First-principles data

Ru substituting for Ti at the coincidence interface of C54 TiSi2(001) with Ti-terminated TiN(111), substituting on the most compressed Ti site, one solute atom per 1.38 nm², matched at 7:19 surface cells, rotated by 4.2°, TiN strained by -3.1% and -3.6%, with a the shortest axis and c the longest by r²SCAN (remark: not checked against measurements; an idealized interface, with no sites tried inside the TiN; may not be fully relaxed; the host has moments that may be an artifact; the interface was relaxed in a higher electronic state) → energy change on moving the solute from a substitutional site in bulk TiSi<sub>2</sub> to the segregation site -0.31 eV
alpha-quartz GeO2 (P3121), Mg on Ge's site, net spin 0 μB at charge 0 and 1 μB at charge -1, in a metastable form at charge -1 by r²SCAN (remark: it has rearranged away from the named sites; one vibration describes it poorly; from an extrapolated curve; such values missed their lab check) → S<sub>HR</sub> in charge state -1, from the geometry of charge state 0 71
AlAs, Ge<sub>As</sub> defect, charge +1, 2 unpaired electrons, no free-carrier scattering, 1e20 defects/cm³ by HSE06 (partly with r²SCAN force constants) + T-matrix and Boltzmann transport (remark: the same calculation in r2SCAN missed its lab check on dopants that give free carriers; the defect's scattering is probably a little low; leaves out scattering by the defect's spin or reorientation; rough, as its electronic state depends on the k-points) → κ<sub>lat</sub> at 300 K with boundary scattering (L = 20 nm) 6.45 W/(m·K), κ<sub>lat</sub> at 300 K with boundary scattering (L = 100 nm) 12.4 W/(m·K), κ<sub>lat</sub> at 300 K with boundary scattering (L = 1000 nm) 21.0 W/(m·K)
HfZrO4 (P21), Li on Hf's site, an ordered alloy, in the growth that favours it most, with chemical potentials relative to the elements of -2.77 eV for Li and -9.21 eV for Hf by r²SCAN with HSE06 band edges (remark: not checked against measurements) → defect formation energy ΔH<sub>D</sub>,q (q = +1, E<sub>F</sub> = E<sub>V</sub>) 3.71 eV, defect formation energy ΔH<sub>D</sub>,q (q = 0, E<sub>F</sub> = E<sub>V</sub>) 4.58 eV, defect formation energy ΔH<sub>D</sub>,q (q = -1, E<sub>F</sub> = E<sub>V</sub>) 5.65 eV, defect formation energy ΔH<sub>D</sub>,q (q = -2, E<sub>F</sub> = E<sub>V</sub>) 7.47 eV, defect formation energy ΔH<sub>D</sub>,q (q = -3, E<sub>F</sub> = E<sub>V</sub>) 8.85 eV, formation energy with the Fermi level at midgap 0.29 eV
interstitial H in non-crystalline In-Al oxide of metal ratio In:Al = 2:1 by HSE (remark: a learned potential made the glass; not checked against measurements; some of its traps are shallow in r2SCAN, and may ionise in a larger cell) → SD over sites of E(OH beside 2 trapped e⁻) − E(hydride) at q = -1 0.45 eV
free-standing ZrO<sub>2</sub> slab (parent phase: non-polar orthorhombic Pbcn, orientation: (011), cation layers: 8), indexed on a 5.0 × 5.6 × 5.2 Å cell, bare by one-shot HSE06 on r²SCAN+rVV10 orbitals and geometries (remark: not checked against measurements; the Pbcn crystal isn't quite a minimum; it may have no barrier to the lower form; only metastable; the k-mesh can miss a band edge) → electron affinity from the bulk CBM, averaged over both surfaces 0.79 eV
reaction SiH3CH3* → CH3* + SiH3* on Si-terminated C54-TiSi2(111) precovered with 10.3 CH3 per nm², 1.36 nm² cell by optB88-vdW//rev-vdW-DF2 (remark: the same calculation in rev-vdW-DF2 missed its lab check on clean surfaces' barriers; the layer has a lower arrangement that the search missed; the surface itself rearranges; counts from the reactant's rearranged layer; may include a further rebuilding of the surface; the barrier may be too low, as DFT didn't follow the whole path) → energy of the activated complex relative to the reactant in the gas phase 2.64 eV
GaSb (F-43m) with 6.25% of the Ga atoms replaced by Mg (1.1×10²¹ cm⁻³), periodic array of neutral dopants, at the undoped r2SCAN+rVV10 lattice, no spin-orbit coupling by TASK on r²SCAN geometries (remark: not checked against measurements) → L-valley energy relative to the conduction band minimum in the undoped host 0.225 eV, change in L-valley energy upon doping, measured from the conduction band edge -0.061 eV, energy of the Δ valley (0.81 of the way from Γ to X) above the conduction band minimum in the undoped host 0.683 eV, change from undoped to doped in the band-edge-referenced energy of the conduction valley 0.81 of the way from the zone centre to X -0.094 eV
Si0.5Ge0.5(100)-(2×1), with one Cl on each dimer atom, C atom (in C5H5; bonded to H and 2 C; one of 3 alike) of reacted MgCp2 (turned into C10H10ClMg (with Cl from the slab, on Cl and Si)), coverage 0.82 per nm² by PBEsol ΔSCF on r²SCAN+rVV10 geometries (remark: its lab check passed, but had no case like this; one random arrangement of the alloy; other products may be lower; less sure, as electrons probably drifted into a level that the hole pulls down) → E<sub>B</sub>(C 1s) (adsorbate-free surface E<sub>vac</sub> = 0, calibrated to one experimental line) 289.67 eV
amorphous indium gallium oxide with an atomic In:Ga ratio of 1:2, In atom (with a share of the trapped electrons; neighbours O at 2.09, 2.17, 2.17, 2.23 and 2.35 Å; nearest metal Ga at 2.73 Å; 4.86 Å from the defect) at interstitial H (charge -1; as a hydroxyl; nearest metals Ga at 2.4 Å, Ga at 2.5 Å, Ga at 2.5 Å, In at 2.9 Å and Ga at 3.2 Å) by HSE06 on r²SCAN geometries (remark: such values missed their lab check, which had only other elements; a learned potential made the glass; metals trap two of the electrons, and in HSE06 such forms are almost never as stable as charge +1) → ¹¹⁵In quadrupole coupling C_Q (eQV_zz/h) -116 MHz, quadrupolar asymmetry parameter η<sub>Q</sub> 0.32
elementary step CHCHC* + * → C<sub>2</sub>H<sub>2</sub>* + C* on Rh(100) by harmonic transition-state theory on rev-vdW-DF2 (remark: this method missed its lab check on barriers) → lg(k<sub>fwd</sub>/s⁻¹) at 200 °C 10.6, lg(k<sub>fwd</sub>/s⁻¹) at 300 °C 11.0, lg(k<sub>fwd</sub>/s⁻¹) at 400 °C 11.3, log10 of the reverse rate constant in s⁻¹ at 300 °C, per site at unit coverages 0.2
SiO<sub>2</sub>/Si(110) interface, Si atom (bonded to 1 O at 1.66 Å and 3 Si at 2.34 to 2.40 Å; 5.3 Å from the defect's centre; 0.7 Å into the Si from the interface) at interstitial H (charge +1; 0.1 Å into the amorphous SiO2 from the interface) in a stack by HSE06 ΔSCF (remark: atoms' shifts narrowly missed their lab check; one small model of the interface; the frozen core made Si's shifts 12% too large in test molecules) → binding-energy shift of the Si 2p photoemission line from its mean position in the defect-free Si interior 1.27 eV
the reaction Ir(cyclo[CCH2CH2CHCHCH2CH2CH])(MeCp)* → Ir(MeCp)* + cyclo[CCH2CH2CHCHCH2CH2CH]* on Ir(100) by harmonic transition-state theory on rev-vdW-DF2 (remark: this method missed its lab check on barriers; an adsorbate's ring lies on the surface, and has nearly left its metal; a much lower path may exist; no saddle, and the path may rise further) → lg(k<sub>fwd</sub>/s⁻¹) at 200 °C 2.4, lg(k<sub>fwd</sub>/s⁻¹) at 300 °C 4.4, lg(k<sub>fwd</sub>/s⁻¹) at 400 °C 5.8
surface reaction Si<sub>3</sub>H<sub>8</sub>_ad → SiH<sub>3</sub>SiHSiH<sub>3</sub>_ad + H_ad on Si-terminated MoSi<sub>2</sub>(112) (tetragonal phase) in the presence of 14.5 coadsorbed F per nm², 1.24 nm² cell by r²SCAN+rVV10//rev-vdW-DF2 (remark: the same calculation in rev-vdW-DF2 missed its lab check on clean surfaces' barriers; the layer has a lower arrangement that the search missed; the surface itself rearranges; counts from the reactant's rearranged layer; may include a further rebuilding of the surface) → energy of the activated complex relative to the reactant in the gas phase 0.65 eV, E<sub>TS</sub>(covered) − E<sub>TS</sub>(clean), both relative to the gas phase 0.84 eV
α-alumina, Bi atom occupying an Al lattice site, net spin moment: 0 μB for charge +2, 1 μB for charge +1 by DD-r²SCAN (remark: such values missed their lab check) → PL band width W(0 K) for electron capture by the +2 state 0.74 eV, PL FWHM (0 K, hole capture, initial charge +1) 0.66 eV
single-layer CuAlP<sub>2</sub>S<sub>6</sub> with the CuInP<sub>2</sub>S<sub>6</sub> structure, in a form with no polar shift, on the polar form's lattice by LDA (remark: not checked against measurements) → energy difference from the polar phase 121.73 meV per 10-atom cell
amorphous indium zinc oxide with an atomic In:Zn ratio of 1:2, H atom (of a hydroxyl; nearest O at 1.003 and 1.62 Å; its O has Zn at 1.98 Å (which has 4 O), Zn at 2.07 Å (4 O), Zn at 2.08 Å (4 O)) at interstitial H (charge -1; as a hydroxyl; nearest metals Zn at 2.2 Å, Zn at 2.4 Å, Zn at 2.5 Å, Zn at 2.5 Å and Zn at 2.6 Å) by r²SCAN (remark: such values missed their lab check, which had only other elements; a learned potential made the glass; it may ionize in a larger cell; metals trap two of the electrons, and in HSE06 such forms are almost never as stable as charge +1; includes a lasting rearrangement of the glass) → C_Q (e²qQ/h) of ²H 0.179 MHz, quadrupolar asymmetry parameter η<sub>Q</sub> 0.08
tetragonal Al<sub>3</sub>Ti (I4/mmm), freestanding 2.28-nm-thick (112)-oriented thin film, D022 structure, 10 atomic layers by r²SCAN (remark: not checked against measurements; magnetic here, unlike the bulk, perhaps spuriously) → energy per atom relative to the bulk crystal at 0 K 0.139 eV per atom, (E − E<sub>bulk</sub>)/A at 0 K (A the nominal surface area) 1.62 J m⁻²
HfO2/SiO2 on Si(001), O atom (bonded to 1 Si at 1.67 Å and 2 Hf at 2.11 to 2.27 Å; 4.7 Å from the defect's centre; 0.4 Å into the amorphous SiO2 from the SiO2/HfO2 interface nearest the channel's upper face) at an O vacancy (charge +2; 0.5 Å into the amorphous SiO2 from the SiO2/HfO2 interface nearest the channel's upper face) in a stack by HSE06 ΔSCF (remark: atoms' shifts narrowly missed their lab check; one small model of the interface; includes a wider rearrangement of the stack; the defect has rebonded away from its first site; a final state kept from drawing electrons into an empty level; not converged with the cell's size) → O 1s BE shift vs. the same atom without the defect 1.35 eV
amorphous InGaZnO4 (cooled at 3 K/ps), In atom (bonded to 5 O; 3.66 Å from the defect) at an O vacancy (charge +2; the missing O was bonded to 1 Ga and 2 Zn; nearest metals Zn at 2.1 Å, Ga at 2.1 Å, Zn at 2.9 Å, In at 2.9 Å and Ga at 3.1 Å) by r²SCAN (remark: not checked against measurements; a learned potential made the glass; includes a lasting rearrangement of the glass; without the cell's charged background, about 0.2 eV higher per unit of positive charge; with the core hole its sign may differ) → initial-state In 1s core-level binding energy shift relative to the In average in the defect-free film -0.03 eV, change in the atom's initial-state In 1s binding energy on introducing the defect -0.31 eV
P substituting for Ni at the coincidence interface of Pnma NiSi(010) with Ta-terminated WC-type TaN(0001), most stable site, one solute atom per 1.42 nm², matched at 5:19 surface cells, rotated by 7.4°, TaN strained by 3.5% and -3% by r²SCAN (remark: an idealized interface, with no sites tried inside the TaN) → shortest P–Ni interatomic distance involving the solute 2.28 Å, shortest P–Si interatomic distance involving the solute 2.39 Å, shortest P–Ta interatomic distance involving the solute 2.53 Å, Bader partial charge of the P impurity atom -1.10 e, phosphorus solute atomic volume from Voronoi analysis 13.2 Å^3
ferroelectric orthorhombic HfO<sub>2</sub>, Ti<sub>Hf</sub>-V<sub>O</sub> complex, charge +1, spin 1/2, on the O site with 4 Hf at a mean 2.18 Å, about C1 symmetry, nucleus: O with 1 Ti at 1.91 Å and 2 Hf at 2.12 to 2.13 Å, 1.91 Å from the atom with the most spin by HSE (remark: the electron may be partly the host's own) → N<sub>p</sub>↑ − N<sub>p</sub>↓ in the atom's PAW sphere -0.009 electrons
cubic In<sub>2</sub>O<sub>3</sub>, N<sub>O</sub>-V<sub>O</sub> complex, net spin 0 μB at charge +3 and 1 μB at charge +2, in a metastable form at charge +2 by HISS (remark: one charge is never the lowest (negative U); the pair isn't bound at some charges; from an extrapolated curve; such values missed their lab check) → energy released on relaxing charge state +2 from the equilibrium geometry of charge state +3 to its own 0.64 eV, S<sub>HR</sub> in charge state +2, from the geometry of charge state +3 25
hydroxylated hexagonal La<sub>2</sub>O<sub>3</sub>(0001) with 10.0 × 10¹⁴ OH per cm², band of the antisymmetric C-H stretch of CH3 bonded to Si (6 modes per cell) at the reacting site after the step O-H* + SiMe3(NMe2) → O-SiMe3* + HNMe2, 1.2 nm² cell by rev-vdW-DF2 (remark: such values missed their lab check in r2SCAN+rVV10; one of several forms of this termination; the product may have lower forms) → mean harmonic wavenumber weighted by IR intensity 2989 cm⁻¹